Simulation summary

HSE12 predicts that ordered CuTe0.5Se1.5 [Cc, no. 9] has a calculated smallest direct gap of 1.742 eV and a hole mass (harmonic mean over directions) of 1.283 m_e.
r2SCAN predicts that neutral Mg(Rh) in MgO8Rh3Zn2 [R-3m, no. 166] (28-site supercell) has a mean outward shift of the defect site's first shell of neighbours of 0.042 Å and a largest shift of a host atom of 0.079 Å.
PBEsol predicts that a neutral La vacancy in La2Pd3AuAs4 [P-4m2] (30-atom cell) has a density of states within about 0.4 eV of the Fermi level of 0.384 states/eV per atom.
rev-vdW-DF2 predicts that a sheet of Ge4Se3Te [P21/m] (1 layer) has a cleavage energy of 0.43 J/m2.